First-principles data

At the r2SCAN+rVV10 level, La$_{4}$GeBi$_{2}$Se in #10 shows an unscreened plasma frequency of 1.43 eV, an rms band velocity at the Fermi level of 4.76 ×10⁵ m/s, a ρλ of 120 ×10⁻¹⁶ Ω m², a minimum unscreened plasma frequency of 1.36 eV, a maximum plasma frequency of 1.52 eV and a ρλ product along the best axis of 109 ×10⁻¹⁶ Ω m². According to r2SCAN, ZrIr5Al4 in P4/mmm has an unscreened plasma frequency of 5.12 eV, an rms band velocity at the Fermi level of 8.21 ×10⁵ m/s, a ρλ of 17.3 ×10⁻¹⁶ Ω m², a minimum unscreened plasma frequency of 4.73 eV, a maximum plasma frequency of 5.30 eV and a ρλ product along the best axis of 16.1 ×10⁻¹⁶ Ω m².